First-principles data

* rutile TiO2 with 2 B for Ti and 1 O vacancy in 12 formula units, lowest arrangement found, stress-free, space group P1, the ideal rutile cell's axes a ≤ b, single domain at 0 K and fixed strain: r²SCAN+rVV10 with PBEsol's Born charges and ε∞ (remark: this method missed its lab check; the rutile cell is partly reconstructed; the rutile cell can't hold a distortion that may lower it; the cell is polar, so this may be a frozen ferroelectric's response; undoped rutile TiO2 comes out much too soft) ΔD/(ε_0 ΔE) along c between E = ±1 MV/cm 75.1, induced polarization P_ind at E = 1 MV/cm (along c, stiffer polarity) 6.55 μC/cm2, stored energy density at 1 MV/cm along c (stiffer field polarity) 3.24 J/cm³, field-induced polarization at 1 MV/cm along c (softer field polarity) 6.57 μC/cm2, U_stored (E = 1 MV/cm, E ∥ c, softer polarity) 3.26 J/cm³
* clean In0.5Ga0.5As(110) surface, etch step HCl(g) → Cl (on 1 Ga) + H (on 1 As) (HCl splitting its H-Cl bond, starting over Ga and As), computational cell spanning 1.46 nm² in the surface plane: HSE06-D3(BJ)//r²SCAN+rVV10 (remark: not checked against measurements; the alloy is an ordered stand-in) adsorption energy of the pre-reaction complex (negative if exothermic) -0.52 eV, ΔE_rxn from isolated reactants to product -1.13 eV, energy of the same dissociation (from the separated reactants to its lowest product found, which may be bonded otherwise than in the equation) -1.35 eV
* Si–Si cleavage step involving two HF molecules in aqueous silicon etching (cluster model Si(SiH3)F2-SiH3), with 3 extra waters treated explicitly, 1 mol L⁻¹ preassembled etchant, via an associative path other than the lowest path identified: r²SCAN-D4/SMD//B3LYP-D4 (remark: this method missed its lab check; the vibrations don't confirm a saddle) Gibbs free energy barrier at 25 °C (largest rise from the reactants or any preceding minimum) 84.8 kJ/mol
* diamond (C), vacancy–H complex (Va_{C}–H_{i}), charge -1, C3v symmetry, local vibrational mode: the highest of 2, mainly a stretch of C-H: HSE06 at r²SCAN's lattice vibrational frequency in the harmonic approximation 3110 1/cm
* gaseous Zn2Cl4, the dimer of ZnCl2, from the crystal with space group P21/c, 12 formula units per primitive cell: rev-vdW-DF2 total dipole moment 0.00 D, lowest harmonic vibrational wavenumber 25 1/cm
* halite-type Al0.67Sc0.33N with lutetium replacing 8.33% of the host cations, cell and ions relaxed to zero stress, single Al28Sc16Lu4N48 SQS cell: DFT (PBEsol) (remark: not checked against measurements) a-axis lattice parameter 4.277 Å
* the gas-phase oxidative addition Ru(PhEt) + H2O → RuH(PhEt)(OH), PhEt: ethylbenzene: ωB97X-D3(BJ) (ωB97X-V for some structures) molar reaction entropy Δ_rS at T = 298 K and p = 1 bar -165.3 J/(mol K), zero-point energy correction to the reaction enthalpy 8.3 kJ/mol
* wurtzite AlN, C–vacancy complex (C_{N}–Va_{N}), charge +1, spin 1/2, about Cs symmetry, nucleus: Al with 3 N at 1.84 to 1.90 Å, 3.42 Å from the atom with the most spin: HSE06 hybrid DFT (remark: the isotropic part lacks core polarization) smallest-magnitude principal value of the ²⁷Al hyperfine tensor 35.8 MHz, principal ²⁷Al hyperfine coupling of second-largest magnitude 36.7 MHz, principal ²⁷Al hyperfine coupling of largest magnitude 60.1 MHz
* single iridium adatom at an A-type step, with its square microfacet, on Rh(111): transition-state theory on PBEsol (remark: the same calculation in r2SCAN+rVV10 missed its lab check on barriers; the adatom is metastable, as it's lower once it enters or rearranges the surface) step-down hop rate per path at 25 °C 0.15 s⁻¹, step-down hop rate per path at 100 °C 66 s⁻¹, step-down hop rate per path at 250 °C 66000 s⁻¹, step-down hop rate per path at 400 °C 3e+06 s⁻¹
* Al/Sc-terminated Al3Sc(111) with adsorbed AlBrI: r²SCAN+rVV10//rev-vdW-DF2 (remark: the same calculation in rev-vdW-DF2 missed its lab check) E_form using solid Al and HBr, HI and H2 gases as references -3.50 eV
* 3C-CSi in F-43m, Ca on the Si site (Ca_{Si}), defect density 1e20 cm-3, +1 charge state, 3 unpaired spins, electron-phonon scattering not included: PBEsol (partly with r²SCAN force constants) + T-matrix and Boltzmann transport (remark: the same calculation in r2SCAN missed its lab check on dopants that give free carriers; leaves out scattering by the defect's spin or reorientation; may not be converged in the phonon mesh; from a small supercell, whose images affect the defect strongly) κ_L (300 K, defect mass perturbation only) 407 W m-1 K-1
* decomposition of surface-bound AlH3 to surface-bound AlH2 and hydrogen adatom on Mo(110): harmonic transition-state theory on optB88-vdW//rev-vdW-DF2 (remark: the same calculation in rev-vdW-DF2 missed its lab check on barriers) log10 of the forward rate constant in s⁻¹ at 200 °C 9.2, log10 of the forward rate constant in s⁻¹ at 300 °C 9.8, log10 of the forward rate constant in s⁻¹ at 400 °C 10.2, log10 k_b (s⁻¹ per site, unit coverages) at 300 °C 7.5, common logarithm of the reaction probability per molecule striking the surface from the gas at 300 °C 0.0
* amorphous InGaZnO4 (cooled at 3 K/ps), H atom (neighbours Zn at 1.67 Å (which has 4 O), Zn at 1.71 Å (3 O); nearest O at 2.26 and 2.35 Å) with the most spin in its sphere at interstitial H (charge 0; as H on metal; nearest metals Zn at 1.7 Å, Zn at 1.7 Å, Ga at 2.8 Å, In at 3.1 Å and In at 3.2 Å): LAK on r²SCAN geometries (remark: a learned potential made the glass; the structure isn't a minimum in HSE06; this form is never the stable one in HSE06) spin-up minus spin-down s-electron count in the atomic PAW sphere 0.173 electrons
* Si (Fd-3m) with B on 1.85% of the Si sites (9.2×10²⁰ cm⁻³), periodic array of neutral dopants, at the undoped r2SCAN lattice, no spin-orbit coupling: LAK on r²SCAN geometries (remark: the same calculation in HSE06 missed its lab check) rigid-band m*_opt of the dopant-free host at matched hole concentration 0.387 m_0, unscreened intraband plasma energy ħω_p of the dopant-free host with the Fermi level rigidly shifted to the same hole density 1.81 eV
* amorphous SiO2 with 4.1 OH per nm², band of the torsion of OH bonded to Si (mixed with the symmetric N-C stretch of CH3 bonded to N; the higher in wavenumber of 2 such; one mode per cell) at the reacting site after the step O-H* + SiMe2(NMe2)2 → O-SiMe(NMe2)2* + CH4, 1.5 nm² cell: r²SCAN+rVV10 (remark: one small patch, and a learned potential made the glass; the product may have lower forms) weight of the assigned motion in the band 59 %
* product-side complex on the gas-phase ligand-exchange pathway from MoO2F2 + Al(CH3)3 to MoO2(CH3)F + Al(CH3)2F, singlet spin state: ωB97X-D3(BJ) d(Mo–F) for the bond broken by the reaction 2.27 Å, molybdenum-fluorine bond order from Mayer analysis for the bond that the reaction breaks 0.28, d(Al–C) for the bond broken by the reaction 3.79 Å, aluminum-carbon bond order from Mayer analysis for the bond that the reaction breaks 0.00, r_Mo–C (bond formed during the reaction) 2.08 Å, bond order (Mayer) of the Mo–C bond formed on going from reactants to products 1.16
* Al(N(CH3)2)Cl2* → Al(N(CH3)2)Cl* + Cl* on the Al/Ni-terminated NiAl(110) surface: RPBE//rev-vdW-DF2 (remark: this method puts whole depositions too far uphill) surface reaction energy ΔE, each adsorbate in its own cell 0.37 eV
* the gas-phase dissociative electron attachment e⁻ + AgI → Ag⁻ + I: B2GP-PLYP-D3(BJ)//ωB97X-D3(BJ) (remark: not checked against measurements; includes a large, rough spin-orbit shift) thermochemical threshold E_th(0 K) 1.22 eV
* gas-phase reaction Y(vinyl)Cl2 → YCl2 + vinyl: a collision-limit estimate on ωB97M-V//PBE0-D3(BJ) (remark: not checked against measurements) upper limit of log10 k∞ (k∞ in s⁻¹) at 200 °C -20.1, upper limit of log10 k∞ (k∞ in s⁻¹) at 300 °C -13.3, upper limit of log10 k∞ (k∞ in s⁻¹) at 400 °C -8.6
* orthorhombic Bi2O9SrTa2 in Cmc21, Zn on the Ta site (Zn_{Ta}): HSE06 hybrid DFT (remark: this charge state isn't settled) closest zinc–oxygen distance, charge state +2 1.94 Å, distance of the Zn atom from the lattice site, charge +2 0.33 Å, closest zinc–oxygen distance, charge state 0 1.92 Å, distance of the Zn atom from the lattice site, charge 0 0.34 Å, closest zinc–oxygen distance, charge state -3 1.99 Å, distance of the Zn atom from the lattice site, charge -3 0.11 Å
* Cu in Fm-3m, B-steps, running along a close-packed direction with triangular microfacets, on the (111) surface, obtained from the unreconstructed stepped (221) surface with single-layer steps and 7.3 Å terraces: RPBE on rescaled PBEsol geometries (remark: the same calculation in r2SCAN+rVV10 missed its lab check) step formation energy E_step per unit cell along the step 228 meV, E_step per unit length 87.8 meV/Å
* Hf2Si in I4/mcm, Hf self-interstitial (Hf_{i}): RPBE + transition-state theory with r²SCAN vibrations (remark: the same calculation in r2SCAN missed its lab check on diffusion in compounds; a lower path may exist) log10 D_defect (cm²/s) at 300 °C, in-plane (⊥ c) -5.5
* gas-phase reaction InMe2(OiPr) + NH3 → InMe(NH2)(OiPr) + CH4: PBE0-D3(BJ) absolute value of the TS imaginary frequency 1535 1/cm, transition-state N-H bond length (bond being broken) 1.331 Å, transition-state In-C bond length (bond being broken) 2.462 Å, C-H distance of the forming bond at the TS 1.420 Å, In-N distance of the forming bond at the TS 2.169 Å
* platinum cluster (n = 3) on a bare ZrN(100) substrate, most favorable lying-down configuration: r²SCAN+rVV10 shortest intracluster Pt–Pt distance 2.59 Å, nearest-neighbor distance to a surface Zr atom 2.70 Å, Σq_Bader over the cluster atoms -2.26 e, cluster net spin magnetic moment from Hirshfeld analysis 0.0 μB, energy to detach the cluster from the support with its shape held frozen (positive if bound) 11.26 eV
* dissociation of gaseous YCl3(OH2) into YCl3 and H2O: ωB97M-V//ωB97X-D3(BJ) (remark: not checked against measurements) energy required to break the bond at T = 0 K 1.18 eV
* amorphous In-Ga-Zn-O (In:Ga:Zn = 2:3:1), O atom (bonded to 1 In and 2 Ga at 1.82 to 2.25 Å), quenched, defect-free, sample ID 2: r2SCAN meta-GGA (remark: such values missed their lab check; a learned potential made the glass) ¹⁷O QCC (C_Q) 6.28 MHz, electric-field-gradient (EFG) asymmetry η 0.07
* amorphous In-Zn mixed oxide with a molar In-to-Zn ratio of 1:3, Zn atom (neighbours O at 1.89, 1.99, 2.00 and 2.02 Å; nearest metal Zn at 2.61 Å; 3.93 Å from the defect) at interstitial H (charge +1; as a hydroxyl; nearest metals Zn at 2.5 Å, In at 2.6 Å, Zn at 2.6 Å, Zn at 2.6 Å and Zn at 2.6 Å): HSE06 ΔSCF on r²SCAN geometries (remark: not checked against measurements; a learned potential made the glass; without the cell's charged background, about 0.2 eV higher per unit of positive charge) E_B(Zn 2p) − ⟨E_B(Zn 2p, defect-free film)⟩ 0.16 eV
* bare Mo(110) versus dried amorphous SiO2, with strained, exposed Si and 1.4 free OH per nm², initial uptake of MoCl5 after the inhibitor aniline (100 Pa; a full layer wherever it stays), p_precursor = 10 Pa: transition-state theory on r²SCAN+rVV10 (no better than guessing on published processes) (remark: this method missed its lab check on sticking probabilities; first steps on ideal surfaces, not a film's selectivity; one patch of a glass that a learned potential made; the slab has a lower form; this approach missed its lab check on selectivity; uptake on dried SiO2 is rough) log10 of the uptake rate on Mo(110) over that on dried SiO2 (250 °C) 10.1
* first transition state in the aqueous cleavage of the Si-N bond of Si(NH2)F2-N(SiH3)2 (a cluster model of silicon nitride) by F⁻, 3 further explicit waters, etchant at 1 mol/L, associative path; at this point: Si-F forms: ωB97M-V/SMD//B3LYP-D4 Si-N WBO (bond to leaving group) 0.79, partial charge on the central Si from IAO population analysis 1.95 e, intrinsic atomic orbital (IAO) charge of the departing nitrogen -1.34 e
* ZB InP, vacant P site (Va_{P}), charge 0, spin 1/2, about D2d symmetry, nucleus: P with 4 In at 2.56 to 2.65 Å, 2.65 Å from the atom with the most spin, mean of 4 alike: DD-PBE0 on HSE06 geometries (remark: this charge is never the stable one; a mean over unlike nuclei or directions) integrated spin magnetization in the atom's Voronoi volume -0.003 electrons
* H atom transfer from adsorbed CH3CCH to the Si-terminated NbSi2(10-12) surface, leaving CH3CC*: rev-vdW-DF2 (remark: this method missed its lab check) intrinsic activation energy of the surface step, from the adsorbed reactant 1.11 eV, transition-state energy referenced to the vapor-phase reactant -1.44 eV
* gas-phase reaction cymene → cyclo[C(CH3)CHCHC(CHCH3)CHCH] + CH3, cymene: p-cymene: a collision-limit estimate on PBE0-D3(BJ) with Lindemann falloff (remark: not checked against measurements) log10 of the upper limit to the rate constant in s⁻¹ at 300 °C in 100 Pa of N2 -8.7